Simulation summary

Experimentally, SnSe2 (P-3m1) has an electron affinity of 5.18 eV (n-type).
Q: What does HSE06@PBE give for a sheet of 1T-SnSe2 (P-3m1) (2 layers)?
A: The electron affinity χ is 5.15 eV.

Task: estimate the PBE+rVV10L result for a neutral Te interstitial in In2Ga2Se3Te (P3m1) (32-atom cell, from the pure elements) (remark: doubtful: it includes the strain energy of another functional's geometry).
Answer: defect formation enthalpy ΔHf 2.34 eV